Computed values

orthorhombic CoNiSi₂ in Pmm2, no. 25, (110) surface plane, 4.3 Å slab by r2SCAN => magnetic moment per atom 0.2 μ_B/atom
orthorhombic Cd₃CoSe₃S in Amm2, no. 38 by PBE => magnetic moment per atom 0.4 μ_B/atom
MnSb in P63/mmc, (11-20) surface, 4.0 Å film by PBEsol => magnetic moment per atom 1.5 μ_B/atom
tetragonal Co₂Sb in P4/nmm, no. 129 by LDA => magnetic moment per atom 0.4 μ_B/atom